Calculated properties

Formula & Space group & System & Theory & Remark & Result \\
\hline
AlS2Sb3Se4 & Cm & - & PBEsol & - & softest optical mode frequency at q = 0 (negative if unstable) -30.64 cm-1 \\
CrRh2 & P63/mmc & +2% biaxial strain in the (11-20) plane, other dimensions held & LDA & - & near-Fermi-level density of states (DOS, window half-width ≈ 0.2 eV) 0.821 states/eV per atom; ΔE vs. the undeformed cell 21.10 meV/atom; ⟨σ_∥⟩ (tension positive) 12.79 GPa \\
yuanjiangite (AuSn) & - & +0.5% uniaxial strain along [11-20] & r²SCAN & doubtful: the k-mesh, or the interpolation on it, may be too coarse & ΔE vs. the undeformed cell 0.012 meV/atom; uniaxial stress σ (positive in tension) 0.115 GPa \\
Ag2AsCuSe4 & I-4 & - & PBEsol & - & formation enthalpy -0.06 eV per atom \\
AlGa3P3Sb & R3m & - & WC & - & computed energy band gap 0.45 eV \\
AsNbZr & I4/mmm & - & HSE06 & doubtful: the k-mesh, or the interpolation on it, may be too coarse & near-Fermi-level density of states (DOS, window half-width ≈ 0.2 eV) 0.473 states/eV per atom \\
PdRhCo3 & Cmmm & - & HSE12 & doubtful: the cell isn't fully relaxed & net magnetization 1.60 μB per atom \\
AlAsInP & P3m1 & - & r²SCAN & without LO-TO splitting & ω_max(Γ) 413 cm-1 \\
Ca4Zn & I4/mmm & on the lattice of Sr4Zn & HSE06 & - & computed energy band gap 0.00 eV \\
ordered NbAs0.125P0.875 & Cmm2 & - & r²SCAN & - & average volume per atom 16.2 Å^3/atom \\
Ti2Au2In3Ga & Fmmm & - & HSE06 & - & bulk modulus B 112 GPa \\
AlCsH2 & Cmcm & - & LDA & doubtful: it includes the strain energy of another functional's geometry & formation enthalpy -0.27 eV per atom \\
titanium monosilicide & Fm-3m & - & PBEsol+DMFT & - & maximum PM-phase persistent d-shell moment 0.000 μB; max. instantaneous d moment 1.570 μB; mass enhancement factor 1.100 \\
Ca2Sb2Sn & Immm & - & HSE06 & - & softest optical mode frequency at q = 0 (negative if unstable) 60.80 cm-1 \\
Co3HfIn3Zn3Zr2 & Imm2 & +0.5% biaxial strain in the (001) plane & PBEsol & without LO-TO splitting & ω_max(Γ) 231 cm-1 \\
ordered Mg0.4Zn0.6S & I4/mmm & - & MACE-MPA-0 (machine-learned potential) & - & average volume per atom 17.0 Å^3/atom \\